DFT results

r2SCAN gives TiSiS (I4/mmm, #139) a density of 3.98 g/cm³, an energy above competing phases of 141 meV/atom, a cohesive energy of 5.07 eV/atom and a states at Fermi level of 0.64 per eV per atom. vdW-DF-cx gives KBi₂Te₄ (P4/mmm, #123) a density of 6.83 g/cm³, an energy above competing phases of 370 meV/atom and a states at Fermi level of 0.75 per eV per atom. r2SCAN gives K2NbO3(OH) (P21) a density of 3.64 g/cm³ and a cohesive energy of 5.00 eV/atom. r2SCAN gives Pt₂PbSb (P6̄m2, #187) a density of 13.85 g/cm³, an energy above competing phases of 19 meV/atom, a cohesive energy of 4.55 eV/atom and a states at Fermi level of 0.44 per eV per atom. r2SCAN+rVV10 predicts that BiNbO₄ (C2/c, #15) has a density of 7.77 g/cm³, an energy above competing phases of 10 meV/atom and a cohesive energy of 5.80 eV/atom. Experimentally, BiNbO4 (phase not stated) has a density of 7.297 g/cm³ (from XRD lattice parameters). r2SCAN gives NiS₂ (P3̄m1, #164) a density of 3.75 g/cm³ and a cohesive energy of 3.84 eV/atom. As measured, NiS2 (Pa-3) has a density of 4.435 g/cm³ (300 K). r2SCAN gives Sc2Ir (Pnma) a density of 7.83 g/cm³, an energy above competing phases of 25 meV/atom, a cohesive energy of 5.89 eV/atom and a states at Fermi level of 1.24 per eV per atom. r2SCAN predicts that Li₂PdZnGa₂ (P3̄m1, #164) has a density of 6.45 g/cm³, an energy above competing phases of 61 meV/atom, a cohesive energy of 2.81 eV/atom and a states at Fermi level of 0.26 per eV per atom.